{"formula": "monoclinic FeF₄ (iron tetrafluoride)", "sg": "P2₁/c, no. 14", "case": "double counting: following, kelvin: 600", "xc": "PBEsol+DMFT at 600 K", "relative DMFT spectral weight of the magnetic ions at the poorer gap edge (taken as 0 for no gap or a gap set by a wide band) [%]": 57}
{"formula": "CuMnF4", "sg": "Pc", "case": "double counting: following, kelvin: 600", "xc": "PBEsol+DMFT at 600 K", "relative DMFT spectral weight of the magnetic ions at the poorer gap edge (taken as 0 for no gap or a gap set by a wide band) [%]": 70}